Calculated properties

EuNiSn3 (I4mm, tetragonal), -0.8% biaxial strain in the (001) plane by PET-OMat-S (machine-learned potential) -> average volume per atom 24.2 Å³/atom
Ga2PSb (P3m1, trigonal) by r²SCAN -> average volume per atom 24.4 Å³/atom